[DFT (LDA)] ZrI2, Br substituting for I (site 1 of 2) in a sheet, 1 in 24 (remark: doubtful: it includes the strain energy of another functional's geometry): substitution energy = -0.49 eV
[PET-OMAD-S (machine-learned potential)] hexagonal Ti2ZnN (P63/mmc, No. 194), Zn-site Ir (IrZn), sublattice concentration 1/8: substitution energy = -0.47 eV
[MACE-MPA-0+D3(BJ) (machine-learned potential)] AgAlS2 (P3m1), Pb substituting for Al, 1 in 9: substitution energy = 2.80 eV
[DFT-r2SCAN] tetragonal Ca4Sn2N (I41/amd, No. 141), N-site C (CN), sublattice concentration 1/4: substitution energy = 3.10 eV
[r2SCAN+rVV10] hexagonal Zr4NiC3 (P63/mmc, No. 194), C-site Cl (ClC) (site 1 of 2), sublattice concentration 1/18: substitution energy = 0.07 eV
[DFT-r2SCAN] rhombohedral HgAsP (R3m, No. 160), P-site Se (SeP), sublattice concentration 1/16 (remark: doubtful: it relaxed to a cell whose proportions differ from the given one's by over 8%): substitution energy = 0.77 eV
[DFT-PBEsol] ZrTi2N4 (Cmcm), Sb substituting for Ti, 1 in 12: substitution energy = 5.16 eV
[r2SCAN+D3(BJ)] monoclinic Cd2SnBr6 (C2/m, No. 12), Cd-site In (InCd), sublattice concentration 1/8: substitution energy = 0.98 eV
[TM] tetragonal TiNi2Si3 (I4/mmm, No. 139), Ni-site Pd (PdNi) (5-fold site), sublattice concentration 1/16 (remark: doubtful: it includes the strain energy of another functional's geometry): substitution energy = 1.05 eV
[DFT-r2SCAN] orthorhombic Ta2NbWSe8 (Pmm2, No. 25), Se-site N (NSe) (next to 1 Ta and 2 W), sublattice concentration 1/16 (remark: doubtful: it includes the strain energy of another functional's geometry): substitution energy = 1.02 eV
[optB88-vdW] TiIr3O8 (R-3), F substituting for O (next to 3 Ir), 1 in 16 (remark: doubtful: it includes the strain energy of another functional's geometry): substitution energy = 0.37 eV
[vdW-DF2] orthorhombic Ca2Rh4NiB4 (Fmmm, No. 69), Ca-site Hf (HfCa), sublattice concentration 1/8 (remark: doubtful: it includes the strain energy of another functional's geometry): substitution energy = 1.34 eV
[SevenNet-l3i5 (machine-learned potential)] hexagonal La5Si3O (P63/mcm, No. 193), O-site F (FO), sublattice concentration 1/4: substitution energy = 0.08 eV
[optB88-vdW] tetra-auricupride (AuCu), Au-site Ag (AgAu), sublattice concentration 1/16 (remark: doubtful: it includes the strain energy of another functional's geometry): substitution energy = 0.26 eV
[DFT-HSE06] monoclinic IrInO4 (P21/c, No. 14), O-site N (NO) (next to 2 In and 1 Ir), sublattice concentration 1/16: substitution energy = 3.92 eV
[DFT (LDA)] monoclinic Sc4CuTe (P21/m, No. 11), Te-site Se (SeTe), sublattice concentration 1/4 (remark: doubtful: it includes the strain energy of another functional's geometry): substitution energy = -0.62 eV
[r2SCAN+SOC] trigonal Ca3YAl8 (P3m1, No. 156), Al-site Sn (SnAl) (site 3 of 4), sublattice concentration 1/24: substitution energy = -0.07 eV
[optB88-vdW] monoclinic Sr2CaPbSe4 (P2/m, No. 10), Pb-site Al (AlPb), sublattice concentration 1/4 (remark: doubtful: it includes the strain energy of another functional's geometry): substitution energy = 0.99 eV
[DFT-r2SCAN] tetragonal SrNb5O8 (P4/m, No. 83), Nb-site Ta (TaNb) (4-fold site), sublattice concentration 1/10: substitution energy = -0.07 eV
[MACE-MPA-0 (machine-learned potential)] Sc3Ti2TaN6 (C2/m), V substituting for Ti, 1 in 6: substitution energy = 1.44 eV
[DFT-HSE06] tetragonal ZnHfN2 (I-42d, No. 122), N-site C (CN), sublattice concentration 1/16 (remark: doubtful: it includes the strain energy of another functional's geometry): substitution energy = 4.24 eV
[PET-OMat-S (machine-learned potential)] Tl3VSe4 (I-43m), Te substituting for Se, 1 in 16: substitution energy = 0.50 eV
[DFT-r2SCAN] thortveitite-type Sc2Si2O7, Sc-site Lu (LuSc), sublattice concentration 1/6: substitution energy = -0.24 eV
[DFT (LDA)] IrN2 (P21/c), Al substituting for N (site 1 of 2), 1 in 24 (remark: doubtful: it includes the strain energy of another functional's geometry): substitution energy = 3.21 eV